First-principles data

Q: What does r2SCAN+rVV10 give for orthorhombic ordered Hg0.5Zn0.5S [#33]?
A: The calculated maximum gap around the Fermi energy is 1.068 eV and the calculated occupied-unoccupied gap is 1.068 eV.

Q: What does MS1 give for neutral Ta on the Fe site (TaFe) in orthorhombic FeTaAs [#62] (24-site supercell)?
A: The electronic DOS in a window of about ±0.4 eV centered on the Fermi energy is 0.541 states/eV per atom.

Q: What does HSE06+D3 give for a two-dimensional (2D) nanosheet of monoclinic AlB3N2P2 [#8] (1 layer thick)?
A: The average nearest-neighbor distance is 1.607 Å, the out-of-plane distance between the outermost atoms is 3.384 Å, the a is 3.041 Å and the cell parameter along the b axis is 5.211 Å.

Q: What does BLYP give for orthorhombic MnTiSb(010) [#62] (7.6 Å thick film) (remark: doubtful)?
A: The work function is 3.4 eV.

Q: What does HSE06 give for a (100)-oriented film of V2Ta3C5 (parent-cubic {211} orientation, thickness of about 9 Å, with replacement of the outermost tantalum by niobium)?
A: The calculated energy gap is 0.0 eV.

Task: estimate the r²SCAN result for trigonal CoLiNa2H6 [#164].
Answer: me* 0.72 m_e

Task: estimate the r²SCAN result for tetragonal In5TiSc4 [#123].
Answer: highest spin magnetic moment among all atomic sites 0.611 Bohr magnetons

Task: estimate the PET-OMAD-S (machine-learned potential) result for HfRuSi [Pnma].
Answer: formation enthalpy -0.9 eV/atom

Task: estimate the LDA result for a neutral Na self-interstitial (Na(i)) in trigonal IrNaRbF6 [#149] (27-atom supercell, referenced to the pure elements) (remark: doubtful: it includes the strain energy of another functional's geometry).
Answer: defect formation enthalpy ΔHf -3.5 eV

Q: What does AM05 give for a neutral vacant Hf site (VHf) (next to 6 C) in monoclinic ZrHf6C3N4 [#12] (42-atom supercell, referenced to the pure elements) (remark: doubtful: it includes the strain energy of another functional's geometry)?
A: The defect formation enthalpy ΔHf is 9.0 eV.

Task: estimate the MACE-MPA-0 (machine-learned potential) result for monoclinic Zn3Hg2Ca2S7 [#8].
Answer: θD from the mean sound velocity 199.0 K

Task: estimate the HSE06 result for Ga substituting for Si (GaSi) in tetragonal CuCo2Si2 [#127] (1/12 substitution).
Answer: electronic DOS in a window of about ±0.4 eV centered on the Fermi energy 0.227 states/eV per atom